At the r²SCAN level, the Σ5 (430)/(100)[001] asymmetric tilt grain boundary in fluorite CoSi2 shows a nearest-neighbor Co-Co distance (shortest) of 2.60 angstrom, a minimum Co-Si distance of 2.18 angstrom and a nearest-neighbor Si-Si distance (shortest) of 2.36 angstrom. According to rev-vdW-DF2, B20 cobalt monosilicide has a nearest-neighbor Co-Co distance of 2.718 angstrom, a minimum Co-Si distance of 2.313 angstrom and a nearest-neighbor Si-Si distance of 2.736 angstrom. At the GGA-PBEsol level, Co (cobalt) [P63/mmc] (constant hydrostatic P = −2 GPa, tension ∥ [2-1-10], other σ_ij relaxed, σ and ε referenced to the state under P alone) shows a shortest interatomic distance d(Co–Co) at the highest stress for pairs that were neighbours before straining of 2.43 angstrom and a d_max(Co–Co) at peak stress over the neighbour pairs of the undeformed lattice of 2.67 angstrom.